Simulation summary

the transition state for diffusion of F into the Si-terminated C49-TiSi2(021) surface, axes a < c < b, 1.2 F atoms/nm², between its most stable site on the surface and that up to 2.37 Å deep by rev-vdW-DF2 (remark: the real surface would probably be partly covered by its own adatoms) -> vibrational frequency of F in the fixed host (lower of two modes across the path) 260 cm⁻¹, vibrational frequency of F in the fixed host (higher of two modes across the path) 321 cm⁻¹
transition state for diffusion of F into the Si-terminated hexagonal MoSi2(10-11) surface, 1.4 F atoms/nm², between its most stable site up to 2.15 Å deep and that 2.15 to 4.3 Å deep by rev-vdW-DF2 (remark: rough, as the saddle is mainly a motion of other atoms; the saddle leads to a state with a displaced host atom) -> vibrational frequency of F in the fixed host (lower of two modes across the path) 186 cm⁻¹, vibrational frequency of F in the fixed host (higher of two modes across the path) 383 cm⁻¹